Task: estimate the rev-vdW-DF2 result for monoclinic Y₂LaCaTe₄ (P2/m) ([001] axis strained uniaxially by +1.6%).
Answer: cell volume per atom 31.1 A^3/atom

Q: What does r2SCAN+D3(BJ) give for monoclinic C₆HF₂N₃O₆ (C2) (at p = 1.5 GPa)?
A: The cell volume per atom is 11.2 A^3/atom.

Task: estimate the DFT-PBEsol result for monoclinic Zn₄CdMgO₆ (Cm).
Answer: cell volume per atom 12.5 A^3/atom

Task: estimate the DFT-PBEsol result for AgCuHgGeTe4 (C2) (C2 order).
Answer: cell volume per atom 29.9 A^3/atom